Calculations on Au5AlP in P4/mmm, No. 123 with GGA-PBEsol yield a formation energy of -0.04 eV per atom.

With HSE, we obtain for VTa2SiC4 in P3m1, No. 156 (remark: doubtful: it includes the strain energy of another functional's geometry) a formation energy of 0.03 eV per atom.